Computed values

At the r²SCAN level, InGe₃N₃ (P2₁/c) shows a computed band gap Eg of 0.00 eV.

At the HSE06 level, AuF₄ (P2₁/c) shows a computed band gap Eg of 1.41 eV.

At the r²SCAN+rVV10 level, LiFeSeS (Pna21) shows a computed band gap Eg of 1.13 eV.

At the HSE06 level, Bi₃AgLi₈ (P6₃/mcm) (remark: without spin-orbit coupling) shows a computed band gap Eg of 0.39 eV.

According to r²SCAN, Mo₃C₂ (Fddd) has a computed band gap Eg of 0.00 eV. In the lab, Mo3C2 (phase not stated) shows a band gap of 0 eV (metallic, no gap).

At the DD-RSH-CAM level, α-dicalcium silicate (P3̄m1) shows a computed band gap Eg of 7.82 eV.

According to r²SCAN, ScCu₃O₃ (P2/c) has a computed band gap Eg of 0.94 eV.

According to r²SCAN+U+rVV10, molybdenum tetrafluoride (C2/c) has a computed band gap Eg of 2.22 eV.

At the GW (G₀W₀@HSE06) level, Cs4VS5 (C2/m) (start: HSE06) shows a computed band gap Eg of 3.36 eV.

According to r²SCAN, Rh₆ZrY₄Ge₆ (Im3̄m) has a computed band gap Eg of 0.00 eV.

At the r²SCAN level, WIn₂N₄ (Fd3̄m) shows a computed band gap Eg of 1.96 eV.

According to HSE06+D3, sulfur (R3̄) has a computed band gap Eg of 3.01 eV. Experiment gives S (Fddd) a band gap of 2.6 eV (300 K).